DFT results

At the LAK with a full core hole on r2SCAN geometries level, an O atom (neighbours Ga at 1.85 Å (which has 4 O), In at 2.08 Å (4 O), In at 2.16 Å (6 O)) in a-InGaO (In:Ga = 2:1) (sample 6, generated by quenching, no defect introduced, smeared by 1 eV, energy axis anchored to the peak position measured for ZnO) (remark: such values missed their lab check; a learned potential made the glass) shows an onset of the O K-edge absorption (where the cross-section reaches 0.25 Mb) of 531.99 eV, a centroid of the O K-edge absorption (over 528 to 548 eV) of 538.13 eV, a peak energy of the O K-edge absorption (1st of 2 peaks) of 534.7 eV and a peak energy of the O K-edge absorption (2nd of 2 peaks) of 536.6 eV.
According to r2SCAN with half a core hole, an O atom (neighbours Ga at 1.90 Å (which has 4 O), Ga at 1.97 Å (4 O), Zn at 2.09 Å (4 O), In at 2.36 Å (5 O)) in low-density amorphous InGaZnO4 (5.53 g/cm³) (sample 8, generated by quenching, no defect introduced, smeared by 1 eV, energy axis anchored to the peak position measured for ZnO) (remark: such values missed their lab check; a learned potential made the glass) has an onset of the O K-edge absorption (where the cross-section reaches 0.25 Mb) of 532.90 eV, a centroid of the O K-edge absorption (over 528 to 548 eV) of 538.89 eV, a peak energy of the O K-edge absorption (1st of 2 peaks) of 535.1 eV and a peak energy of the O K-edge absorption (2nd of 2 peaks) of 542.0 eV.
At the r2SCAN with half a core hole level, an O atom (of a hydroxyl; neighbours Zn at 1.96 Å (which has 4 O), Zn at 2.06 Å (4 O), In at 2.22 Å (6 O); H at 0.984 Å; 0.98 Å from the defect) at interstitial H (charge +1; as a hydroxyl; nearest metals Zn at 2.4 Å, Zn at 2.4 Å, In at 2.7 Å, In at 2.9 Å and Ga at 3.0 Å) in amorphous In-Ga-Zn oxide (In:Ga:Zn = 3:1:1) (1 eV broadening, energy scale calibrated to ZnO's measured peak) (remark: such values missed their lab check; a learned potential made the glass) shows an onset of the O K-edge absorption (where the cross-section reaches 0.25 Mb) of 533.88 eV, a centroid of the O K-edge absorption (over 528 to 548 eV) of 540.37 eV, a peak energy of the O K-edge absorption (1st of 2 peaks) of 539.4 eV and a peak energy of the O K-edge absorption (2nd of 2 peaks) of 546.5 eV.
At the r2SCAN with a full core hole level, an O atom (neighbours Zn at 1.95 Å (which has 4 O), Ga at 1.96 Å (3 O), Zn at 1.98 Å (4 O), In at 2.21 Å (5 O); 3.21 Å from the defect) at an O vacancy (charge 0; the missing O was bonded to 1 Ga and 2 Zn; nearest metals Zn at 1.3 Å, Ga at 1.6 Å, Ga at 2.8 Å, Zn at 2.9 Å and Zn at 3.4 Å) in amorphous In-Ga-Zn oxide (In:Ga:Zn = 1:3:6) (1 eV broadening, energy scale calibrated to ZnO's measured peak) (remark: such values missed their lab check; a learned potential made the glass) shows an onset of the O K-edge absorption (where the cross-section reaches 0.25 Mb) of 532.24 eV, a centroid of the O K-edge absorption (over 528 to 548 eV) of 538.55 eV, a peak energy of the O K-edge absorption (1st of 2 peaks) of 535.8 eV and a peak energy of the O K-edge absorption (2nd of 2 peaks) of 537.5 eV.